[r2SCAN with semicore states] amorphous In-Ga-Zn-O (In:Ga:Zn = 3:1:2), O atom (bonded to 2 In and 1 Ga at 1.81 to 2.23 Å), defect-free, melt-quenched sample 6 (remark: such values missed their lab check; a learned potential made the glass): C_Q (e²qQ/h) of ¹⁷O = 5.19 MHz
[r2SCAN] β-Ga2O3 (C2/m) with substitutional Ce_Ga at a concentration of 3.2×10²¹ cm⁻³ (8.33% of Ga sites), neutral dopant in a periodic supercell, site coordinated by 6 O, undoped r2SCAN lattice parameters, without SOC (remark: not checked against measurements; dopant states pin the Fermi level, so the carrier count is an estimate): Fermi energy E_F above the conduction-band minimum (CBM) = 0.597 eV
[r2SCAN] O vacancy near the amorphous Al2O3/amorphous SiO2 interface, d = 1.2 Å from interface 1 into a-Al2O3, local coordination 3 × Al (remark: one site in one model; a metastable level in HSE06; a nearby site is lower; a lower state of another sort isn't counted; includes a wider rearrangement of the stack; a lower structure may be missing; the same calculation in HSE06 missed its lab check): E(+2/+1) − E_V, with E_V of amorphous Al2O3 = 3.00 eV
[DD-RSH-CAM] monoclinic HfO2 [P21/c], Pd on Hf's site (remark: a further charge may be stable): highest thermodynamically stable charge state = 0.00 e, lowest stable charge state = -4 e
[LDA] Ba-alloyed SrTiO3 perovskite with 1 Ba on the Sr sublattice per 4 formula units, stress-free, space group Pmm2, pseudocubic axes a ≤ b ≤ c, single domain at 0 K and fixed strain (remark: the same calculation in r2SCAN+rVV10 missed its lab check; a lower form of the perovskite cell exists; the cell is polar, so this may be a frozen ferroelectric's response; its symmetry isn't settled; omits the quantum motion that keeps real SrTiO3 non-polar): dielectric constant along a between fields of ±1 MV/cm = 229, a-axis polarisation induced by a field of 1 MV/cm = 20.16 μC cm⁻², capacitive energy density at an a-axis electric field of 1 MV/cm = 5.59 J/cm³
[RPBE-D3//r2SCAN+rVV10] SiMe3(NMe2) adsorbed on Si0.5Ge0.5(100), with OH on each dimer's Si and H on its Ge, on alternate sides of the row, coverage 0.82 × 10¹⁴ cm⁻², molecular state (remark: not checked against measurements; one random arrangement of the alloy): E_ad (negative values indicate attraction to the surface) = -0.83 eV
[transition-state theory on rev-vdW-DF2//r2SCAN+rVV10] amorphous-like RuO2 layer on Ru(0001) with 3.8 surface OH per nm² (modelling Ru's native oxide), reaction Ru(tmm)(CO)3 → Ru(CO)3* + tmm* (Ru(tmm)(CO)3 = tricarbonyl(trimethylenemethane)ruthenium), in-plane cell area 1.57 nm², pressure of the gas 10 Pa (remark: this method missed its lab check on sticking probabilities; includes a change of the surface's moments; its electronic state is in doubt; one patch of a glass that a learned potential made; the adsorbed molecule has a nearly broken bond; the product can fall back, so it assumes a further step that takes 1 s; with estimated vibrations): base-10 logarithm of the per-site net rate in s⁻¹ at 150 °C, assuming no competing reactions = -15.5, base-10 logarithm of the per-site net rate in s⁻¹ at 250 °C, assuming no competing reactions = -14.5, base-10 logarithm of the per-site net rate in s⁻¹ at 350 °C, assuming no competing reactions = -14.4, base-10 logarithm of the per-site net rate in s⁻¹ at 450 °C, assuming no competing reactions = -14.4
[r2SCAN+rVV10] amorphous organosilicate dielectric (SiCOH) averaging 0.67 methyl groups per silicon atom (simulated as Si27C18O45H54), reaction Si-O + HBr → Si-Br + H-O of one molecule with one Si-O bond, before reaction, molecule next to a 1.61 Å scissile bond chosen as representative, where the attacked silicon has 4 O ligands and the leaving oxygen binds 2 Si at 145° to the bond (remark: the glass is a bond-switching model): leaving-group distance d(Si–O_lg) at the attacked Si = 1.61 Å, distance of the molecule's bromine atom from the attacked silicon atom = 4.43 Å, distance between the attacking molecule's bromine and the transferring hydrogen = 1.45 Å, distance d(O–H) between the leaving and transferred atoms = 4.26 Å
[PBEsol] wurtzite AlN co-doped with Ca (8.33% of cation sites) and Hf (8.33% of cation sites), zero stress, single Al40Ca4Hf4N48 SQS, monodomain state (remark: the same calculation in r2SCAN+rVV10 missed its lab check): d33 piezoelectric coefficient = 10.7 pm/V, d31 piezoelectric coefficient = -4.3 pm/V, d15 piezoelectric coefficient = -3.9 pm/V, effective piezoelectric coefficient d33,f of a clamped film along c = 6.88 pm/V
[HSE06 on r2SCAN geometries] amorphous InZnO_x (In/Zn = 2/1), Zn atom (neighbours O at 2.04, 2.04, 2.06, 2.25 and 2.30 Å; nearest metal In at 3.01 Å; 2.76 Å from the defect) at interstitial H (charge +1; as a hydroxyl; nearest metals Zn at 2.4 Å, In at 2.7 Å, In at 2.7 Å, Zn at 2.8 Å and In at 2.9 Å) (remark: such values missed their lab check; a learned potential made the glass; includes a lasting rearrangement of the glass; the sign means little, as η is near 1): zinc-67 quadrupolar coupling C_Q = 20.3 MHz, asymmetry parameter of the nuclear quadrupole interaction = 0.98
[B3LYP-D4/C-PCM] the aqueous cleavage of the Si-O bond of Si(CH3)3-OSi(OH)3 (a cluster model of a silylated oxide or low-k film) by HO2⁻ (keeping its O-O bond), 3 further explicit waters, etchant at 1 mol/L, associative path (remark: this method missed its lab check): Gibbs free energy rise ΔG (25 °C, between the two barrier-defining points of ωB97M-V) = 94.4 kJ mol⁻¹
[r2SCAN+rVV10//rev-vdW-DF2] the reaction CCHCH2CHCCH2CH2CHO* + O* → CCHCH2CCCH2CH2CHO* + OH* on Ru(0001) (remark: the same calculation in rev-vdW-DF2 missed its lab check): activation energy relative to the separately adsorbed reactants = 1.42 eV
[LAK on r2SCAN geometries] amorphous In-Ga-Zn oxide (In:Ga:Zn = 1:3:2), O atom (bonded to 1 In, 2 Ga and 1 Zn; 2.45 Å from the defect) at interstitial H (charge +1; as a hydroxyl; nearest metals Zn at 2.4 Å, Zn at 2.5 Å, In at 2.6 Å, Ga at 2.6 Å and In at 2.7 Å) (remark: such values missed their lab check; a learned potential made the glass): C_Q (e²qQ/h) of ¹⁷O = -1.07 MHz
[r2SCAN] 4H-SiC [#186], chlorine substituting for carbon neighboring an interstitial oxygen atom, 4H polytype, charge +3, C1 symmetry, atom: the defect's O, with 1 C and 1 Si as neighbours (remark: the structure may be metastable in r2SCAN): highest single-atom vibrational wavenumber with all other atoms frozen = 964 cm-1, middle principal Einstein frequency of the atom with the rest of the lattice held fixed = 517 cm-1, single-atom vibrational frequency in the softest direction with all other atoms frozen = 255 cm-1
[optB88-vdW//rev-vdW-DF2] bond cleavage in SiHOH* yielding OH* and SiH* on a hexagonal MoSi2(10-11) surface terminated by Si atoms (remark: the same calculation in rev-vdW-DF2 missed its lab check): activation barrier relative to the adsorbed reactant = 0.23 eV
[harmonic transition-state theory on optB88-vdW//rev-vdW-DF2] reaction Ir(MeCp)(chd)* → Ir(cyclo[C(CH2)CHCHCHCH])(chd)* + H* on Ir(111) precovered with 3.7 NH per nm², 1.61 nm² cell, chd: 1,3-cyclohexadiene (remark: the same calculation in rev-vdW-DF2 missed its lab check on clean surfaces' barriers; the search may have missed a lower arrangement of the layer; any barrier to entering the layer is left out; may be too fast, as any rise to the separated fragments isn't counted): log10 of the reactive sticking coefficient at 300 °C, neglecting site blocking by the layer = -5.7